Computed values

Formula	Symmetry	System	Theory	Density of electronic states g(E) within roughly 0.4 eV on either side of the Fermi level [states/eV per atom]
MgZr3Ti2	No. 123	neutral Ti monovacancy, 24-atom cell	DFT-PBEsol	1.113